Computed values

## amorphous SiO2 with 4.1×10¹⁴ OH/cm², reaction O-H* + Ru(chd)(CO)3 → O-Ru(CO)3(chd·H)* (Ru(chd)(CO)3 = tricarbonyl(1,3-cyclohexadiene)ruthenium) at a full inhibitor layer of butylphosphonic acid (bound by BuPO3H2 + OH* → PC4H10O3* + H2O; 3.4 per nm²), less one molecule per cell,, cell footprint 1.45 nm², gas pressure set to 10 Pa
transition-state theory on HSE06-D3(BJ)//r²SCAN+rVV10 results
remark: not checked against measurements; one patch of a glass that a learned potential made; the slab has a lower form; with estimated vibrations
log10 of the forward rate constant from the adsorbed state (s⁻¹) at 250 °C: -13.6